Sc4Al3GaO12 (space group P-1)
functional: HSE06
computed band-gap energy: 6.67 eV

Y$_{2}$RuNiZn (space group Imm2)
functional: PBEsol
V/N: 18.5 Å³ per atom

CaAu$_{2}$AgZn$_{2}$ (space group P$\bar{3}$m1)
functional: HSE06
C$_{33}$: 64.51 GPa
C$_{44}$: 24.86 GPa
polycrystalline Poisson's ratio ν (Hill average): 0.318
polycrystalline longitudinal sound velocity: 3.270 km/s
S-wave velocity of the polycrystalline material: 1.691 km/s
Debye temperature (elastic): 209.1 K

Hf$_{2}$TiGeO$_{8}$ (space group Cmmm)
functional: PBEsol
formation enthalpy: -2.99 eV/atom

AgGa$_{2}$Ge (space group P4/mmm), on the lattice of MgGa2Ge
functional: rVV10
electronic DOS in a window of about ±0.2 eV centered on the Fermi energy: 0.365 states/eV per atom

AlInSi$_{2}$O$_{7}$ (space group C2)
functional: r²SCAN
avg. distance from In to its 6 NNs: 2.221 Å
avg. distance from Al to its 6 NNs: 1.927 Å

CdMg4S4Se (space group I-4m2), -1.5% biaxial strain in the (110) plane
functional: DD-r2SCANH
computed direct band gap: 4.571 eV

CsKTeBr4I2 (space group I-4m2)
functional: PBEsol
V/N: 37.4 Å³ per atom